Calculated properties

- ZrSi2 (Cmcm), Ti on the Zr site, rich limits from the elemental reference phases or the onset of spontaneous vacancy formation, neglecting secondary compound phases: PBEsol on r2SCAN geometries (remark: not checked against measurements) solution energy (Zr-rich, Ti from bulk Ti) 0.53 eV, solution energy (Si-rich, Ti from bulk Ti) -1.75 eV
- TiAlN2 (I41/amd), V_N–B complex, B coordination: 3 Ti + 3 Al: DFT (r2SCAN) (remark: not checked against measurements) binding energy of interstitial B to the vacancy (positive if they attract, without zero-point energy) 6.20 eV, binding energy of interstitial B to the vacancy (positive if they attract, with zero-point energy) 6.21 eV
- MgO, Sb interstitial migration, path: the lowest for long-range travel, charge -1: DFT (PBEsol) (remark: not checked against measurements) lowest principal value of the saddle's elastic dipole less the ground state's orientation average (positive if it expands the crystal) -1.4 eV, middle principal value of the saddle's elastic dipole less the ground state's orientation average (positive if it expands the crystal) 1.5 eV, highest principal value of the saddle's elastic dipole less the ground state's orientation average (positive if it expands the crystal) 12.4 eV
- In-Ga-O in the amorphous phase (In:Ga at. ratio 2:1), O atom (neighbours Ga at 1.95 Å (which has 6 O), Ga at 1.96 Å (5 O), In at 2.14 Å (6 O), Ga at 2.27 Å (5 O)), melt-quench model no. 2, without defects, 1 eV smearing, energy calibration from the experimental ZnO peak position: r2SCAN with half a core hole (remark: such values missed their lab check; a learned potential made the glass) onset of the O K-edge absorption (where the cross-section reaches 0.25 Mb) 531.84 eV, centroid of the O K-edge absorption (over 528 to 548 eV) 539.23 eV, peak energy of the O K-edge absorption (1st of 3 peaks) 533.1 eV, peak energy of the O K-edge absorption (2nd of 3 peaks) 534.9 eV, peak energy of the O K-edge absorption (3rd of 3 peaks) 540.7 eV
- ZnO, C on the O site, N↑ − N↓ equivalent to 3 μB at q = +1 and 2 μB at q = 0: HISS + one-dimensional multiphonon theory with HSE06 coupling (remark: one charge is never the lowest (negative U); the carrier changes its orbital on the way; from an extrapolated curve; other routes probably dominate; depends on where the coupling is taken; such values missed their lab check badly, and real capture can be far faster) direct multiphonon capture cross-section at 300 K (electron capture at charge +1) 1.7e-17 cm²
- amorphous In-Ga-Zn oxide (In:Ga:Zn = 4:1:1), O atom (bonded to 4 In; 2.76 Å from the defect) at an O vacancy holding one H (charge -1; as H on metal; the missing O was bonded to 4 In; nearest metals In at 1.6 Å, In at 2.0 Å, In at 2.3 Å, In at 2.7 Å and In at 3.8 Å): DFT (r2SCAN) (remark: not checked against measurements; a learned potential made the glass; it may ionize in a larger cell; metals trap two of the electrons, and in HSE06 such forms are almost never as stable as charge +1; without the cell's charged background, about 0.2 eV higher per unit of positive charge; with the core hole its sign may differ) initial-state O 1s binding-energy shift (relative to its element's mean in the defect-free film) 0.13 eV, initial-state O 1s binding-energy shift (relative to the same atom without the defect) 0.03 eV
- 2H-MoTe2 (P63/mmc), I on the Te site: r2SCAN+rVV10 with HSE06 band edges (remark: such peaks were too low in GaN; this method missed its lab check on levels) emission peak if radiative (hole capture at charge 0) 0.83 eV
- clean (101)-oriented anatase-type TiO2 surface, surface Ti atom (bonded to 5 O, and to Cl of the adsorbate; 0.8 Å below the adsorbate-free surface's top heavy atom) beside reacted SiH2Cl2 (split into ClH2Si (on O and Ti) and Cl (on Ti)), adsorption density 0.86 nm⁻²: r2SCAN on r2SCAN+rVV10 geometries (remark: other products may be lower) Bader charge of Ti (ground state) 2.28 e, Bader charge of Ti (with the core hole, counting its charge) 2.08 e
- RhAl (Pm-3m), Mg randomly substituted for Al, 12% of Al sites, equivalent to 6.1 per 100 total lattice sites: DFT (PBEsol) density of states at the Fermi level 0.13 states/(eV atom)
- amorphous Si40O70 (SiOₓ, x = 1.75), reaction Si-Si + NH3 → Si-NH2 + H-Si of one molecule with one Si-Si bond, at one representative 2.31 Å bond, attacked Si coordinated to 3 O and 1 Si, leaving Si coordinated to 3 O and 1 Si at 104°, 112° and 113° to that bond: r2SCAN on r2SCAN+rVV10 geometries (remark: the same calculation in r2SCAN+rVV10 missed its lab check on reaction energies; the glass is a bond-switching model) reaction energy (from the free gas and the empty glass, negative if favourable) 0.69 eV
- stibnite Sb2S3 (Pnma), Li in an interstitial position, dopant-favourable growth limit, μ_Li − μ_Li(elemental) = -2.11 eV: r2SCAN+rVV10 with HSE06 band edges (remark: a lower state may be missing; not checked against measurements) formation energy with Fermi level at valence band top (charge +1) -0.61 eV, formation energy with Fermi level in mid gap 0.30 eV
- Pt(111) (clean surface), Cl atom (bonded to 3 Pt of the surface; one of 2 alike) of the adsorbed product of the step TiCl3* → TiCl2* + Cl* (earlier: TiCl4 dissociates at its bond to Cl), adsorption density 0.94 nm⁻²: PBEsol ΔSCF on r2SCAN+rVV10 geometries (remark: its lab check passed, but had no case like this; the program warned about the relaxation's electronic state; the product may have lower forms) core-level Cl 2p3/2 binding energy (from the Fermi level, calibrated to one measured line) 198.46 eV
- interstitial O near the interface of monoclinic ZrO2(001) on amorphous SiO2, 3.6 Å into the monoclinic ZrO2 from interface 1, bonded to 1 O + 3 Zr at charge +2, bonded to 3 Zr at charge -2: hybrid DFT (HSE06) (remark: one site in one model; includes a wider rearrangement of the stack; the defect moves or rebonds away from this site; its depth differs with its charge; this method missed its lab check) effective correlation energy U (charge -1) -1.94 eV
- initially bare Si(100), with buckled dimers (p(2×2)), after adding 13.5 F per nm², one impact of a neutral 5 eV F atom, incident along the normal, aimed at a point 0.1 Å from the highest Si atom, on a line that passes 1.30 Å from F 0.8 Å above the top and 1.50 Å from F 0.6 Å above the top, slab at 0 K: r2SCAN molecular dynamics (remark: the total energy wasn't well conserved; one trajectory, not a mean) greatest recoil energy of any of the slab's Si atoms 2.05 eV, greatest recoil energy of any of the slab's F atoms 2.06 eV
- a bilayer of ZrSSe (S-Zr-Se from the bottom) in AbC AcB stacking, sites lettered from the bottom, anions in capitals: rev-vdW-DF2 (remark: not checked against measurements) valence band maximum relative to the vacuum above -5.978 eV, conduction band minimum relative to the vacuum above -5.393 eV
- gas-phase reaction GeCl4 + HBr → GeBrCl3 + HCl: r2SCAN-D4//ωB97X-D3(BJ) reaction enthalpy at 298 K -6.0 kJ/mol
- (10-14) MnCl2 surface, reaction Mn(C2H5)* + Cl* + C2H6(g) → Mn(C2H5)2* + HCl(g) at a top Mn atom (originally bonded to 5 Cl), 1.58 nm² slab cell: HSE06-D3(BJ)//r2SCAN+rVV10 (remark: not checked against measurements; a state may be metastable) reaction energy of the ligand's uptake 2.70 eV
- gaseous In(OiPr), name: isopropoxoindium: G0W0@ωB97X-D3(BJ)//ωB97X-D3(BJ) binding energy of occupied level 1 (counted from the highest, with levels of like energy grouped) 8.7 eV
- vacant O site near the interface of the Hf0.5Zr0.5O2/SiO2 stack on the (001) face of Si, 0.2 Å into the Si from interface 4, the lower (001) face of Si against SiO2, at a site bonded to 2 Si, Fermi level at the VBM of Si, against O2 molecules: hybrid DFT (HSE06) (remark: one site in one model; not checked against measurements) formation energy (charge 0) 4.51 eV, formation energy (charge -1) 7.14 eV, formation energy (charge -2) 8.44 eV
- diamond(100)-(2×1) surface with H on both atoms of every dimer, one each, following adsorption of 2.0 HCl per nm², 1.01 nm² slab cell: HSE06//r2SCAN+rVV10 (remark: a rebuilt layer, which a real surface needn't reach; r2SCAN+rVV10 missed its lab check on level shifts) highest occupied level of the slab's upper half (relative to vacuum) -5.61 eV, lowest unoccupied level of the slab's upper half (relative to vacuum) -0.94 eV
- HfO2 (Pca21), missing O atom neighboring Y on the Hf site, charge +2, spin 1/2, on the O site with 3 Hf at a mean 2.10 Å, about C1 symmetry, nucleus: Y with 7 O at 2.17 to 2.82 Å, part of the defect, 2.34 Å from the atom with the most spin: PBEsol on HSE06 geometries (remark: the electron may be partly the host's own) net spin on the atom (in its Voronoi cell) -0.001 electrons
- solid Ti(C8H14NO2)2(OtBu)2 (C8H14NO2 has SMILES CC1(C)COC(C(C)(C)[O-])=N1), molecular lattice, sp. gr. P21/c, primitive-cell Z = 4, hypothetical packing borrowed from the Zr congener, ordered version of a disordered structure: rev-vdW-DF2 (remark: this method missed its lab check on differences between like compounds; this functional's sublimation energies depend on the pseudopotentials) static sublimation energy (no vibrations) 135.3 kJ/mol, sublimation enthalpy at 298 K (estimated as the static energy minus 2RT) 130.4 kJ/mol, energy to separate the crystal into unrelaxed molecules 140.0 kJ/mol, energy change of a free molecule on relaxing from its shape in the crystal -4.7 kJ/mol
- reaction AlH3(N(CH3)3)* → AlH2(N(CH3)3)* + H* on Al-terminated RuAl(100) precovered with 2.5 (EtCp) per nm², slab cell with a surface area of 1.61 nm²: RPBE//rev-vdW-DF2 (remark: the layer rearranges into a higher form than its reference, and a lower one may exist; the search may have missed a lower arrangement of the layer; the reactant is unbound in this method, so this means little) activation barrier from the adsorbed reactant 1.20 eV
- amorphous multicomponent oxide with In, Ga and Zn cations in a mole ratio of 5:1:6, O atom (bonded to 1 Ga and 2 Zn; 3.01 Å from the defect) at interstitial H (charge -1; as a hydroxyl; nearest metals Zn at 2.6 Å, In at 2.7 Å, Ga at 2.8 Å, In at 2.9 Å and In at 2.9 Å): LAK on r2SCAN geometries (remark: such values missed their lab check; a learned potential made the glass; it may ionize in a larger cell; metals trap two of the electrons, and in HSE06 such forms are almost never as stable as charge +1) quadrupole coupling C_Q of ¹⁷O 2.91 MHz
- pristine rutile SnO2(110), etch step ClF3(g) → ClF2 (on 1 O) + F (on 1 Sn) (ClF3 breaking its Cl-F bond), A_cell = 1.29 nm²: HSE06-D3(BJ)//r2SCAN+rVV10 (remark: sensitive to the slab's thickness) calculated gap of the thin slab with its surface states (before the step) 2.37 eV, highest occupied level of the slab (before the step, relative to vacuum) -8.66 eV, lowest unoccupied level of the slab (before the step, relative to vacuum) -6.29 eV, calculated gap of the thin slab with its surface states (with the products adsorbed) 2.41 eV
- 4H-SiC, missing C atom neighboring Ti on the Si site, charge-state-specific ground-state geometry: hybrid DFT (HSE06) (remark: the spin is unsure; not checked against measurements) relaxation volume (charge 0) 0.3 Å³, slope of the formation energy with tensile biaxial strain in the (001) plane (charge 0) 73 meV/%, slope of the formation energy with tensile strain under uniaxial stress along [100] (charge 0, minimum over orientations) -6 meV/%, slope of the formation energy with tensile strain under uniaxial stress along [100] (charge 0, maximum over orientations) 99 meV/%
- GB diffusion of N in the Σ5 (310)[001] symmetric tilt GB of fcc Rh: DFT (r2SCAN) (remark: this method missed its lab check) migration barrier of the interstitial N (along [001]) 0.55 eV, migration barrier of the interstitial N (along [1-30]) 0.96 eV
- clean (-111)-oriented monoclinic ZrO2 surface, surface Zr atom (bonded to 6 O, and to N of the adsorbate; 0.8 Å below the adsorbate-free surface's top heavy atom; one of 2 alike) beside intact adsorbed SiH2(NHtBu)2, adsorption density 0.75 nm⁻²: r2SCAN on r2SCAN+rVV10 geometries Bader charge of Zr (ground state) 2.63 e, Bader charge of Zr (with the core hole, counting its charge) 2.65 e, range of the initial-state Zr 3d5/2 shifts over the like atoms (highest less lowest) 0.10 eV
- otherwise uncovered (110) surface of InAs, reaction AsH2C(CH3)3(g) + Cl* → AsHC(CH3)3* + HCl(g) (exchange with a surface group; the molecule's H atom bonds to the surface group's Cl atom, and the rest of the molecule stays on the surface) at a surface In atom, adjacent As-H group, surface supercell of 1.57 nm²: ωB97M-V//r2SCAN+rVV10 (remark: not checked against measurements; a lower path may exist; no saddle was found; the barrier may be largely the molecule's release from another site) activation barrier (from the adsorbed state) 1.89 eV
- thermal ALD of Co on Co(0001) using Co(CO)3(NO) and H2O2, doses: 10 Pa for 2 s then 100 Pa for 10 s, with 5 s purges: a mean-field microkinetic model on optB88-vdW//rev-vdW-DF2 (worse than guessing on published processes) (remark: this model missed its lab check; the model has no sink for the precursor's carbon, so any that stays limits growth; unlimited, CVD-like growth from an endless supply of gas, with solid CoN (which is unstable to its elements at 300 °C, and so stands for an impure film) favoured) net Co growth per cycle (200 °C) 0.21 atoms/nm²
- NH2/NH-terminated β-Si3N4(0001) (6.0 NH2 nm⁻², 6.0 NH nm⁻²), band of the scissor of NH2 bonded to Hf and Si (3 modes per cell) at the reacting site before the step N-H* + N-HfCl3* → (N)2HfCl2* + HCl (earlier: HfCl4 binds at N-H and loses Cl as HCl), 1.5 nm² per periodic cell: r2SCAN+rVV10 (remark: such values missed their lab check in r2SCAN+rVV10) harmonic wavenumber (intensity-weighted mean) 1562 cm-1, harmonic wavenumber with D in place of H 1155 cm-1
- Bi-doped Si3Ge (P-4m2, 3.12% of Ge sites substituted, 3.8×10²⁰ cm⁻³), ordered alloy supercell, periodic charge-neutral doping, pristine r2SCAN lattice constants, SOC not included: HSE06 on r2SCAN geometries (remark: this method missed its lab check) optical effective mass along c (undoped host with as many electrons in rigid bands) 0.350 m_e, optical effective mass perpendicular to c (undoped host with as many electrons in rigid bands) 0.470 m_e